Relaxed structures from a DFT study of cyclo[C(CC)CCHCHCH] adsorbed on Al/Ru-terminated RuAl(110)

They can include metastable forms and reference structures, such as a clean host or a free molecule. Learned potentials proposed many of the starting structures, and made any amorphous part.

A slab (Al32C7H3Ru32), relaxed in rev-vdW-DF2 with the first 32 atoms held:
74
Lattice="10.3674 0 0 -3.4558 9.7744 0 0 0 22.5" pbc="T T F"
Ru 0.864 1.222 6
Al 3.456 1.222 6
Ru 6.048 1.222 6
Al 8.639 1.222 6
Al 0 3.665 6
Ru 2.592 3.665 6
Al 5.184 3.665 6
Ru 7.776 3.665 6
Ru -0.864 6.109 6
Al 1.728 6.109 6
Ru 4.32 6.109 6
Al 6.912 6.109 6
Al -1.728 8.553 6
Ru 0.864 8.553 6
Al 3.456 8.553 6
Ru 6.048 8.553 6
Al 0 0 8.116
Ru 2.592 0 8.116
Al 5.184 0 8.116
Ru 7.776 0 8.116
Ru -0.864 2.444 8.116
Al 1.728 2.444 8.116
Ru 4.32 2.444 8.116
Al 6.912 2.444 8.116
Al -1.728 4.887 8.116
Ru 0.864 4.887 8.116
Al 3.456 4.887 8.116
Ru 6.048 4.887 8.116
Ru -2.592 7.331 8.116
Al 0 7.331 8.116
Ru 2.592 7.331 8.116
Al 5.184 7.331 8.116
Ru 0.882 1.207 10.246
Al 3.478 1.215 10.25
Ru 6.042 1.234 10.215
Al 8.634 1.223 10.232
Al -0.011 3.663 10.241
Ru 2.614 3.688 10.175
Al 5.203 3.669 10.207
Ru 7.79 3.658 10.225
Ru -0.874 6.105 10.202
Al 1.721 6.123 10.159
Ru 4.307 6.101 10.205
Al 6.893 6.096 10.231
Ru 6.049 8.537 10.185
Al -1.722 8.551 10.245
Ru 0.847 8.56 10.235
Al 3.464 8.55 10.215
Al 1.843 2.49 12.124
Al 1.821 9.692 12.242
Ru 6.018 4.821 12.319
Al 8.579 4.919 12.31
Ru 2.563 7.229 12.275
Al -0.043 7.313 12.295
Al 5.159 7.286 12.343
Ru 7.735 7.339 12.304
Ru 4.332 9.735 12.315
Al 6.867 9.768 12.265
Al 6.944 2.413 12.35
Al 3.467 4.828 12.369
Ru 0.85 4.947 12.373
Ru -0.826 2.445 12.452
Ru 4.31 2.41 12.459
Ru -0.822 9.711 12.72
C 0.664 3.492 13.613
C 0.731 2.214 13.988
C 3.271 1.557 14.067
C 1.812 1.322 14.337
C 3.902 0.312 14.516
H 4.975 0.18 14.673
C -1.821 9.723 14.744
C -0.539 9.113 14.875
H -2.773 9.283 15.038
H -0.342 8.116 15.266

A slab (Al32C7H3Ru32), relaxed in rev-vdW-DF2 with the first 32 atoms held:
74
Lattice="10.3674 0 0 -3.4558 9.7744 0 0 0 22.5" pbc="T T F"
Ru 0.864 1.222 6
Al 3.456 1.222 6
Ru 6.048 1.222 6
Al 8.639 1.222 6
Al 0 3.665 6
Ru 2.592 3.665 6
Al 5.184 3.665 6
Ru 7.776 3.665 6
Ru -0.864 6.109 6
Al 1.728 6.109 6
Ru 4.32 6.109 6
Al 6.912 6.109 6
Al -1.728 8.553 6
Ru 0.864 8.553 6
Al 3.456 8.553 6
Ru 6.048 8.553 6
Al 0 0 8.116
Ru 2.592 0 8.116
Al 5.184 0 8.116
Ru 7.776 0 8.116
Ru -0.864 2.444 8.116
Al 1.728 2.444 8.116
Ru 4.32 2.444 8.116
Al 6.912 2.444 8.116
Al -1.728 4.887 8.116
Ru 0.864 4.887 8.116
Al 3.456 4.887 8.116
Ru 6.048 4.887 8.116
Ru -2.592 7.331 8.116
Al 0 7.331 8.116
Ru 2.592 7.331 8.116
Al 5.184 7.331 8.116
Ru 0.84 1.212 10.174
Al 3.455 1.213 10.245
Ru 6.031 1.225 10.209
Al 8.616 1.205 10.228
Al -0.017 3.691 10.223
Ru 2.583 3.68 10.25
Al 5.202 3.672 10.195
Ru 7.777 3.662 10.182
Ru -0.864 6.104 10.232
Ru 4.32 6.119 10.182
Al 6.912 6.113 10.212
Ru 0.879 8.547 10.238
Al 3.461 8.546 10.237
Al -1.713 8.568 10.199
Ru 6.059 8.552 10.199
Al 1.716 6.108 10.253
Al 1.536 2.457 12.155
Al 3.615 4.878 12.249
Al 6.89 2.399 12.328
Ru 9.411 2.488 12.29
Ru 6.105 4.885 12.292
Al 8.564 4.961 12.302
Al 5.184 7.319 12.337
Ru -2.623 7.43 12.282
Al -0.093 7.412 12.255
Al 1.788 9.699 12.303
Ru 4.322 9.734 12.319
Al -0.02 0.063 12.352
Ru 4.361 2.472 12.372
Ru 2.602 7.16 12.419
Ru 2.613 0.119 12.469
Ru 0.699 4.91 12.702
C 2.869 1.695 13.641
C 2.984 3.026 13.862
C 2.327 5.586 13.977
C 2.142 4.128 14.257
C 1.107 6.205 14.494
C 0.779 3.936 14.729
H 0.986 7.269 14.704
C 0.16 5.205 14.887
H 0.359 2.971 15.014
H -0.827 5.391 15.306

A slab (Al32C7H3Ru32), relaxed in rev-vdW-DF2 with the first 32 atoms held:
74
Lattice="10.3674 0 0 -3.4558 9.7744 0 0 0 22.5" pbc="T T F"
Ru 0.864 1.222 6
Al 3.456 1.222 6
Ru 6.048 1.222 6
Al 8.639 1.222 6
Al 0 3.665 6
Ru 2.592 3.665 6
Al 5.184 3.665 6
Ru 7.776 3.665 6
Ru -0.864 6.109 6
Al 1.728 6.109 6
Ru 4.32 6.109 6
Al 6.912 6.109 6
Al -1.728 8.553 6
Ru 0.864 8.553 6
Al 3.456 8.553 6
Ru 6.048 8.553 6
Al 0 0 8.116
Ru 2.592 0 8.116
Al 5.184 0 8.116
Ru 7.776 0 8.116
Ru -0.864 2.444 8.116
Al 1.728 2.444 8.116
Ru 4.32 2.444 8.116
Al 6.912 2.444 8.116
Al -1.728 4.887 8.116
Ru 0.864 4.887 8.116
Al 3.456 4.887 8.116
Ru 6.048 4.887 8.116
Ru -2.592 7.331 8.116
Al 0 7.331 8.116
Ru 2.592 7.331 8.116
Al 5.184 7.331 8.116
Al 3.457 1.23 10.214
Ru 6.061 1.242 10.197
Al 8.65 1.221 10.218
Ru 2.576 3.647 10.247
Al -0.016 3.665 10.213
Al 5.177 3.688 10.155
Ru 7.767 3.66 10.208
Ru -0.869 6.103 10.197
Al 1.728 6.103 10.208
Ru 4.307 6.123 10.209
Al 6.913 6.109 10.231
Al -1.748 8.542 10.195
Ru 0.855 8.543 10.219
Ru 6.037 8.565 10.208
Ru 0.893 1.233 10.26
Al 3.474 8.55 10.256
Al 1.773 9.762 12.122
Al 10.321 0.007 12.344
Ru 9.487 2.438 12.307
Ru 5.968 4.815 12.281
Ru 0.83 4.917 12.295
Al 3.398 4.918 12.319
Al 8.585 4.903 12.342
Al -0.007 7.315 12.323
Al 5.235 7.296 12.292
Ru -2.572 7.382 12.31
Ru 2.606 0.008 12.377
Al 6.958 2.414 12.38
Ru 4.399 2.463 12.354
Al 1.662 2.523 12.482
Ru 2.61 7.322 12.453
Ru 4.279 9.761 12.454
C 2.98 1.598 13.663
C 4.208 0.978 13.773
C 2.793 9.153 13.888
C 1.482 9.71 14.418
C 2.942 7.908 14.622
H 3.91 7.45 14.829
C 0.986 8.828 15.428
C 1.844 7.757 15.546
H 0.046 8.982 15.955
H 1.746 6.93 16.249

A slab (Al32C7H3Ru32), relaxed in rev-vdW-DF2 with the first 32 atoms held:
74
Lattice="10.3674 0 0 -3.4558 9.7744 0 0 0 22.5" pbc="T T F"
Ru 0.864 1.222 6
Al 3.456 1.222 6
Ru 6.048 1.222 6
Al 8.639 1.222 6
Al 0 3.665 6
Ru 2.592 3.665 6
Al 5.184 3.665 6
Ru 7.776 3.665 6
Ru -0.864 6.109 6
Al 1.728 6.109 6
Ru 4.32 6.109 6
Al 6.912 6.109 6
Al -1.728 8.553 6
Ru 0.864 8.553 6
Al 3.456 8.553 6
Ru 6.048 8.553 6
Al 0 0 8.116
Ru 2.592 0 8.116
Al 5.184 0 8.116
Ru 7.776 0 8.116
Ru -0.864 2.444 8.116
Al 1.728 2.444 8.116
Ru 4.32 2.444 8.116
Al 6.912 2.444 8.116
Al -1.728 4.887 8.116
Ru 0.864 4.887 8.116
Al 3.456 4.887 8.116
Ru 6.048 4.887 8.116
Ru -2.592 7.331 8.116
Al 0 7.331 8.116
Ru 2.592 7.331 8.116
Al 5.184 7.331 8.116
Ru 0.873 1.225 10.184
Al 3.447 1.225 10.237
Ru 6.055 1.208 10.208
Al 8.639 1.242 10.196
Al 5.176 3.639 10.228
Al 0.004 3.668 10.212
Ru 2.587 3.676 10.198
Ru 7.772 3.667 10.183
Ru -0.87 6.108 10.232
Al 1.736 6.127 10.198
Ru 4.318 6.084 10.174
Al 6.94 6.103 10.224
Al 3.447 8.55 10.244
Ru 0.853 8.565 10.236
Al -1.726 8.542 10.252
Ru 6.064 8.55 10.252
Al 5.258 7.157 12.156
Al 5.092 0.032 12.302
Al 10.305 0.152 12.255
Al 1.717 2.443 12.334
Ru 4.282 2.435 12.318
Al 6.877 2.408 12.329
Ru 9.481 2.5 12.292
Al -1.635 4.846 12.304
Ru 6.12 4.816 12.291
Ru 0.966 4.893 12.282
Al 0.106 7.272 12.254
Ru 7.786 0.047 12.373
Al 3.52 4.89 12.351
Ru -1.022 9.728 12.413
Ru 2.691 7.388 12.466
Ru -2.518 7.19 12.705
C 4.086 8.151 13.642
C 5.3 8.705 13.866
C -2.443 8.959 13.974
C 6.621 8.284 14.258
C -1.439 8.031 14.49
C 6.911 6.94 14.735
H -0.399 8.287 14.7
C -2.051 6.798 14.89
H 6.152 6.213 15.021
H -1.533 5.938 15.31

A slab (Al32C7H3Ru32), relaxed in rev-vdW-DF2 with the first 32 atoms held:
74
Lattice="10.3674 0 0 -3.4558 9.7744 0 0 0 22.5" pbc="T T F"
Ru 0.864 1.222 6
Al 3.456 1.222 6
Ru 6.048 1.222 6
Al 8.639 1.222 6
Al 0 3.665 6
Ru 2.592 3.665 6
Al 5.184 3.665 6
Ru 7.776 3.665 6
Ru -0.864 6.109 6
Al 1.728 6.109 6
Ru 4.32 6.109 6
Al 6.912 6.109 6
Al -1.728 8.553 6
Ru 0.864 8.553 6
Al 3.456 8.553 6
Ru 6.048 8.553 6
Al 0 0 8.116
Ru 2.592 0 8.116
Al 5.184 0 8.116
Ru 7.776 0 8.116
Ru -0.864 2.444 8.116
Al 1.728 2.444 8.116
Ru 4.32 2.444 8.116
Al 6.912 2.444 8.116
Al -1.728 4.887 8.116
Ru 0.864 4.887 8.116
Al 3.456 4.887 8.116
Ru 6.048 4.887 8.116
Ru -2.592 7.331 8.116
Al 0 7.331 8.116
Ru 2.592 7.331 8.116
Al 5.184 7.331 8.116
Ru 0.863 1.23 10.244
Al 3.47 1.222 10.161
Ru 6.047 1.219 10.198
Al 8.62 1.214 10.177
Al 0.005 3.682 10.242
Ru 2.6 3.666 10.204
Al 5.193 3.672 10.214
Ru 7.781 3.679 10.215
Ru -0.864 6.115 10.234
Al 1.729 6.093 10.194
Ru 4.319 6.103 10.221
Al 6.911 6.128 10.214
Ru 0.857 8.543 10.208
Al 3.447 8.536 10.223
Ru 6.044 8.541 10.207
Al -1.732 8.545 10.276
Al 10.298 0.008 12.242
Ru 7.74 0.035 12.275
Ru 4.389 2.339 12.273
Al 1.882 2.426 12.265
Ru 9.42 2.438 12.327
Al 6.899 2.505 12.337
Ru 6.063 4.938 12.297
Al 8.616 4.949 12.324
Ru 2.543 7.218 12.3
Al -0.012 7.304 12.317
Al 1.781 9.663 12.347
Ru 2.683 0.032 12.38
Al 3.504 4.806 12.357
Al 5.129 7.369 12.367
Ru 0.856 4.818 12.465
Ru 7.732 7.372 12.489
C 0.529 3.27 13.678
C -2.078 9.497 13.905
C 0.301 2.022 14.034
C 0.434 0.687 14.52
C -2.352 8.222 14.575
H -1.558 7.501 14.804
C 6.957 8.443 15.526
C 6.565 9.772 15.501
H 9.241 0.458 16.105
H 6.57 7.683 16.204
